Computed values

We ran HSE06 ΔSCF on r2SCAN+rVV10 geometries on an N atom (in C2H6N; bonded to 2 C, and to Si of the surface) of reacted Ta(NMe2)5 (split into C8H24N4Ta (on O) and C2H6N (on Si)) on dried amorphous SiO2, with strained, exposed Si and 1.4 free OH per nm² (coverage 0.69 per nm²) (remark: not checked against measurements; one small patch, and a learned potential made the glass; the surface is metastable, as it has a lower form; other products may be lower) and found that its core-level N 1s binding-energy shift (relative to N bonded to 2 C and Ta in gaseous Ta(NMe2)5, the mean over its unlike such atoms) is 1.65 eV.